At the rev-vdW-DF2 level, MoOBr₃ adsorbed on Mo(110) with an O precoverage of 8.0 nm⁻² (periodic surface cell of 1.12 square nanometres) (remark: the layer rearranges into a higher form than its reference, and a lower one may exist) shows a total net Bader charge summed over the adsorbate atoms of -1.60 e, a ΔΦ (after minus before adsorption) of -0.19 eV and a wavenumber of the stiffest harmonic adsorbate mode of 513 cm^-1.

At the r²SCAN + Landauer transport level, Co at the Σ7 (321)[-111] symmetric tilt grain boundary in bcc W (substituting for W, 2.66 solute atoms per nm²) (remark: this method missed its lab check on pure metals' clean boundaries; the functionals differ widely on the added resistance; what a magnetic solute adds depends strongly on the functional; the functionals differ on the solute's moment; may not be converged) shows a spin-up resistance-area product of 2.73 fΩ m² and a spin-resolved specific resistance (spin down) of 2.22 fΩ m².

At the r²SCAN+rVV10 level, SrTiO₃ in its perovskite form (monoclinic Cm-phase film, (110) orientation, biaxial strain of -0.5%) (remark: not checked against measurements; its symmetry isn't settled) shows a fraction of O character at the top of the valence band of 0.98 and a Ti contribution to the conduction band minimum of 0.94.

According to scalar-relativistic MP2, the scandium–rubidium neutral-atom pair in isolation (lowest-lying state found, unrestricted orbitals) (remark: unlike r2SCAN's) has a net number of unpaired spins at a separation of 0.9 Å of 2, a net number of unpaired spins at a separation of 1 Å of 0.00, a net number of unpaired spins at a separation of 1.1 Å of 4 and a net number of unpaired spins at a separation of 1.2 Å of 2.

According to ωB97M-V/SMD//B3LYP-D4 with 12 explicit outer waters, [Ga(C₆H₅O₇)(OH)(H₂O)₂]- in aqueous media (octahedral, singlet, ligand bound by 1 alcohol O and 2 carboxyl O, protonated at carboxyl O; ligand, in any protonation state: citrate) has a total outer-water charge (IAO) of -0.25 e.

According to RPBE on r²SCAN geometries, Cu on W's site in WN (Pm-3m) (remark: not checked against measurements) has a heat of solution of copper (references: bulk Cu and bulk W) of 2.94 eV.

At the r²SCAN level, an O atom (bonded to 1 In and 3 Zn; 2.86 Å from the defect) at interstitial H (charge +1; as a hydroxyl; nearest metals Zn at 2.5 Å, Zn at 2.5 Å, In at 2.8 Å, In at 2.9 Å and In at 3.1 Å) in amorphous In-Zn oxide (In:Zn = 1:1) (remark: not checked against measurements; a learned potential made the glass; without the cell's charged background, about 0.2 eV higher per unit of positive charge; with the core hole its sign may differ) shows a ΔE_B(O 1s, initial state) with respect to the pristine-film O average of 0.61 eV and a ΔE_B(O 1s, initial state) with respect to the same site in the defect-free cell of 0.01 eV.

According to PBE0-D3(BJ)//ωB97X-D3(BJ), the electron-induced dipolar dissociation of gaseous HCNH into H⁻ and HNC⁺ (parent molecule: iminomethyl radical) (remark: not checked against measurements) has a thermochemical onset at 0 K of 12.94 eV.

At the B2GP-PLYP-D3(BJ)//ωB97X-D3(BJ) level, the gas-phase ion-pair formation e⁻ + PH2(OtBu) → PH2⁻ + OtBu⁺ (rearranged) + e⁻ (remark: not checked against measurements) shows a thermochemical onset at 0 K of 8.06 eV.

At the ωB97M-V//ωB97X-D3(BJ) level, gaseous CH3CCHC(CH2)CH3 (remark: not checked against measurements) shows an AEA of 1.05 eV.

According to optB88-vdW//rev-vdW-DF2, Co(CH2CHCH2) adsorbed on Co(0001) (remark: the same calculation in rev-vdW-DF2 missed its lab check) has a ΔE_f (vs. Co(s), CH₄(g), H₂(g)) of 3.13 eV.

At the r²SCAN-D4//ωB97X-D3(BJ) level, the bimolecular gas-phase exchange Ti(CH₃)Cl₃ + AlH₃ → TiHCl₃ + AlH₂(CH₃) (remark: not checked against measurements) shows a ΔH_r(T = 298 K) of 20.2 kJ/mol.